Calculated properties

vdW-DF predicts that HgPtCl6 (No. 12) has a bulk modulus of 21 GPa.
HISS+SOC gives Cs2Li4Br3Cl3 (No. 23) a bulk modulus of 20 GPa.
r²SCAN gives L12 niobium trialuminide a bulk modulus of 134 GPa.
MACE-MPA-0+D3(BJ) (machine-learned potential) predicts that Ba2SrLa3N3O3 (No. 8) has a bulk modulus of 94 GPa.
PET-MAD-S 1.6 (machine-learned potential) predicts that MgSnCl6 (R-3) has a bulk modulus of 31 GPa.
GGA-PBEsol predicts that Sc3Ru2Zn (No. 123) has a bulk modulus of 118 GPa.
r²SCAN+D3(BJ) gives Sc2AsPSe8 (No. 5) a bulk modulus of 33 GPa.
SevenNet-0 (machine-learned potential) gives NbMoRuPt (No. 40) (remark: doubtful: the cell is unstable against strain in DFT) a bulk modulus of 249 GPa.
PET-OMAD-S (machine-learned potential) predicts that Y2ZrN3 (No. 139) has a bulk modulus of 199 GPa.
MACE-MPA-0 (machine-learned potential) predicts that LaTi2NiPd (No. 107) has a bulk modulus of 90 GPa.
Stillinger-Weber (force field) predicts that CdHgZnSe3 (No. 8) has a bulk modulus of 56 GPa.
GGA-PBEsol predicts that ZnPdP (F-43m) has a bulk modulus of 126 GPa.